compound, functional, remark, dissociation energy at 0 K [eV]
dissociation of gaseous CrOBr⁺ into CrBr and O⁺, ωB97M-V//ωB97X-D3(BJ), not checked against measurements; a ground state's spin is unsure, 9.18
RuF2 + NH2⁺ product channel in the gas-phase dissociation of RuF2(NH2)⁺, ωB97M-V//ωB97X-D3(BJ), not checked against measurements, 4.30